DFT results

Cu$_{2}$LiSe$_{4}$Ta [P-42m, tetragonal] | r2SCAN with spin–orbit coupling | SOC-induced valence-band spin splitting: 0.00 meV | spin-orbit-induced spin splitting in the conduction band: 29 meV | CB spin-splitting coefficient α: 0.32 eV Å
MoO$_{6}$Sr$_{3}$ [P2$_{1}$/c, monoclinic] | r2SCAN with spin–orbit coupling | SOC-induced valence-band spin splitting: 0.00 meV | spin-splitting coefficient α$_{VB}$: 0.00 eV Å | spin-orbit-induced spin splitting in the conduction band: 0.00 meV | CB spin-splitting coefficient α: 0.00 eV Å
LaPSe [Pnma] | r2SCAN with spin–orbit coupling | SOC-induced valence-band spin splitting: 0.00 meV | spin-splitting coefficient α$_{VB}$: 0.00 eV Å | spin-orbit-induced spin splitting in the conduction band: 0.00 meV | CB spin-splitting coefficient α: 0.00 eV Å
Ba2CeAg2Se5 [C2/m] | r2SCAN with spin–orbit coupling | SOC-induced valence-band spin splitting: 0.00 meV | spin-splitting coefficient α$_{VB}$: 0.00 eV Å | spin-orbit-induced spin splitting in the conduction band: 0.00 meV | CB spin-splitting coefficient α: 0.00 eV Å
silver hexafluorotitanate [P4$_{2}$/mnm, tetragonal] | r2SCAN with spin–orbit coupling | SOC-induced valence-band spin splitting: 0.00 meV | spin-splitting coefficient α$_{VB}$: 0.00 eV Å | spin-orbit-induced spin splitting in the conduction band: 0.00 meV | CB spin-splitting coefficient α: 0.00 eV Å
BBaFO$_{3}$Zn [P-6, hexagonal] | r2SCAN with spin–orbit coupling | SOC-induced valence-band spin splitting: 26 meV | spin-orbit-induced spin splitting in the conduction band: 0.00 meV
AsO$_{4}$Sb [P2$_{1}$/m, monoclinic] | r2SCAN with spin–orbit coupling | SOC-induced valence-band spin splitting: 0.00 meV | spin-splitting coefficient α$_{VB}$: 0.00 eV Å | spin-orbit-induced spin splitting in the conduction band: 0.00 meV | CB spin-splitting coefficient α: 0.00 eV Å
potassium metathioborate [R-3c, rhombohedral] | r2SCAN with spin–orbit coupling | SOC-induced valence-band spin splitting: 0.00 meV | spin-splitting coefficient α$_{VB}$: 0.00 eV Å | spin-orbit-induced spin splitting in the conduction band: 0.00 meV | CB spin-splitting coefficient α: 0.00 eV Å
LiGaThCl6 [P-31c] | r2SCAN with spin–orbit coupling | SOC-induced valence-band spin splitting: 0.00 meV | spin-splitting coefficient α$_{VB}$: 0.00 eV Å | spin-orbit-induced spin splitting in the conduction band: 0.00 meV | CB spin-splitting coefficient α: 0.00 eV Å
HgK$_{2}$Se$_{2}$ [C2/m, monoclinic] | r2SCAN with spin–orbit coupling | SOC-induced valence-band spin splitting: 0.00 meV | spin-splitting coefficient α$_{VB}$: 0.00 eV Å | spin-orbit-induced spin splitting in the conduction band: 0.00 meV | CB spin-splitting coefficient α: 0.00 eV Å
AlAsS$_{3}$ [C2/m, monoclinic] | r2SCAN with spin–orbit coupling | SOC-induced valence-band spin splitting: 0.00 meV | spin-splitting coefficient α$_{VB}$: 0.00 eV Å | spin-orbit-induced spin splitting in the conduction band: 0.00 meV | CB spin-splitting coefficient α: 0.00 eV Å
AlBiIn$_{2}$Se$_{6}$ [C2/c, monoclinic] | r2SCAN with spin–orbit coupling | SOC-induced valence-band spin splitting: 0.00 meV | spin-splitting coefficient α$_{VB}$: 0.00 eV Å | spin-orbit-induced spin splitting in the conduction band: 0.00 meV | CB spin-splitting coefficient α: 0.00 eV Å
AtBaBiO$_{6}$ [P312, trigonal] | r2SCAN with spin–orbit coupling | SOC-induced valence-band spin splitting: 5 meV | spin-orbit-induced spin splitting in the conduction band: 0.00 meV
Ba(N3)2 [P21/m] | r2SCAN with spin–orbit coupling | SOC-induced valence-band spin splitting: 0.00 meV | spin-splitting coefficient α$_{VB}$: 0.00 eV Å | spin-orbit-induced spin splitting in the conduction band: 0.00 meV | CB spin-splitting coefficient α: 0.00 eV Å
N$_{6}$SnSr$_{7}$ [Pbcn, orthorhombic] | r2SCAN with spin–orbit coupling | SOC-induced valence-band spin splitting: 0.00 meV | spin-splitting coefficient α$_{VB}$: 0.00 eV Å | spin-orbit-induced spin splitting in the conduction band: 0.00 meV | CB spin-splitting coefficient α: 0.00 eV Å
CuKS$_{3}$Zr [Cmcm, orthorhombic] | r2SCAN with spin–orbit coupling | SOC-induced valence-band spin splitting: 0.00 meV | spin-splitting coefficient α$_{VB}$: 0.00 eV Å | spin-orbit-induced spin splitting in the conduction band: 0.00 meV | CB spin-splitting coefficient α: 0.00 eV Å
SbO2 [Pnna] | r2SCAN with spin–orbit coupling | SOC-induced valence-band spin splitting: 0.00 meV | spin-splitting coefficient α$_{VB}$: 0.00 eV Å | spin-orbit-induced spin splitting in the conduction band: 0.00 meV | CB spin-splitting coefficient α: 0.00 eV Å
Cs$_{2}$Ge$_{3}$O$_{9}$Sn [P6$_{3}$/m, hexagonal] | r2SCAN with spin–orbit coupling | SOC-induced valence-band spin splitting: 0.00 meV | spin-splitting coefficient α$_{VB}$: 0.00 eV Å | spin-orbit-induced spin splitting in the conduction band: 0.00 meV | CB spin-splitting coefficient α: 0.00 eV Å
Rb$_{2}$ScTe$_{4}$Y [P2/m, monoclinic] | r2SCAN with spin–orbit coupling | SOC-induced valence-band spin splitting: 0.00 meV | spin-splitting coefficient α$_{VB}$: 0.00 eV Å | spin-orbit-induced spin splitting in the conduction band: 0.00 meV | CB spin-splitting coefficient α: 0.00 eV Å
Ba3B2S6 [C2/m] | r2SCAN with spin–orbit coupling | SOC-induced valence-band spin splitting: 0.00 meV | spin-splitting coefficient α$_{VB}$: 0.00 eV Å | spin-orbit-induced spin splitting in the conduction band: 0.00 meV | CB spin-splitting coefficient α: 0.00 eV Å
O$_{8}$P$_{2}$RaSr$_{2}$ [R-3m, rhombohedral] | r2SCAN with spin–orbit coupling | SOC-induced valence-band spin splitting: 0.00 meV | spin-splitting coefficient α$_{VB}$: 0.00 eV Å | spin-orbit-induced spin splitting in the conduction band: 0.00 meV | CB spin-splitting coefficient α: 0.00 eV Å
C$_{11}$H$_{10}$Cu$_{2}$I$_{2}$N$_{2}$S [P-1, triclinic] | r2SCAN with spin–orbit coupling | SOC-induced valence-band spin splitting: 0.00 meV | spin-splitting coefficient α$_{VB}$: 0.00 eV Å | spin-orbit-induced spin splitting in the conduction band: 0.00 meV | CB spin-splitting coefficient α: 0.00 eV Å
C12H8O4N2 [P-1] | r2SCAN with spin–orbit coupling | SOC-induced valence-band spin splitting: 0.00 meV | spin-splitting coefficient α$_{VB}$: 0.00 eV Å | spin-orbit-induced spin splitting in the conduction band: 0.00 meV | CB spin-splitting coefficient α: 0.00 eV Å
CSeY$_{2}$ [P6$_{3}$/mmc, hexagonal] | r2SCAN with spin–orbit coupling | SOC-induced valence-band spin splitting: 0.00 meV | spin-splitting coefficient α$_{VB}$: 0.00 eV Å | spin-orbit-induced spin splitting in the conduction band: 0.00 meV | CB spin-splitting coefficient α: 0.00 eV Å
CaLa3VO8 [Cmcm] | r2SCAN with spin–orbit coupling | SOC-induced valence-band spin splitting: 0.00 meV | spin-splitting coefficient α$_{VB}$: 0.00 eV Å | spin-orbit-induced spin splitting in the conduction band: 0.00 meV | CB spin-splitting coefficient α: 0.00 eV Å
Br$_{4}$Cl$_{2}$Cs$_{2}$Hf [C2/m, monoclinic] | r2SCAN with spin–orbit coupling | SOC-induced valence-band spin splitting: 0.00 meV | spin-splitting coefficient α$_{VB}$: 0.00 eV Å | spin-orbit-induced spin splitting in the conduction band: 0.00 meV | CB spin-splitting coefficient α: 0.00 eV Å
RbSb(SO4)F2 [Pna21] | r2SCAN with spin–orbit coupling | SOC-induced valence-band spin splitting: 0.00 meV | spin-orbit-induced spin splitting in the conduction band: 120 meV
K2B2S5 [Pnma] | r2SCAN with spin–orbit coupling | SOC-induced valence-band spin splitting: 0.00 meV | spin-splitting coefficient α$_{VB}$: 0.00 eV Å | spin-orbit-induced spin splitting in the conduction band: 0.00 meV | CB spin-splitting coefficient α: 0.00 eV Å
Cs$_{2}$PaRbSe$_{4}$ [P2/m, monoclinic] | r2SCAN with spin–orbit coupling | SOC-induced valence-band spin splitting: 0.00 meV | spin-splitting coefficient α$_{VB}$: 0.00 eV Å | spin-orbit-induced spin splitting in the conduction band: 0.00 meV | CB spin-splitting coefficient α: 0.00 eV Å
C$_{13}$H$_{8}$N$_{4}$S$_{4}$ [C2/c, monoclinic] | r2SCAN with spin–orbit coupling | SOC-induced valence-band spin splitting: 0.00 meV | spin-splitting coefficient α$_{VB}$: 0.00 eV Å | spin-orbit-induced spin splitting in the conduction band: 0.00 meV | CB spin-splitting coefficient α: 0.00 eV Å
GaSbO4 [Cmmm] | r2SCAN with spin–orbit coupling | SOC-induced valence-band spin splitting: 0.00 meV | spin-splitting coefficient α$_{VB}$: 0.00 eV Å | spin-orbit-induced spin splitting in the conduction band: 0.00 meV | CB spin-splitting coefficient α: 0.00 eV Å
InSnTe$_{3}$ [P-31m, trigonal] | r2SCAN with spin–orbit coupling | SOC-induced valence-band spin splitting: 0.00 meV | spin-splitting coefficient α$_{VB}$: 0.00 eV Å | spin-orbit-induced spin splitting in the conduction band: 0.00 meV | CB spin-splitting coefficient α: 0.00 eV Å